DFT-r2SCAN run on Sn2Au6Ag (space group C2/m, monoclinic) finished: d_NN(Au–Au) = 2.81 angstrom, shortest Ag–Au bond length = 2.82 angstrom, shortest Au–Sn bond length = 2.87 angstrom
DFT-r2SCAN run on Zn3IrBa (space group Imma, orthorhombic) finished: shortest Ir–Zn bond length = 2.44 angstrom, shortest Ba–Zn bond length = 3.44 angstrom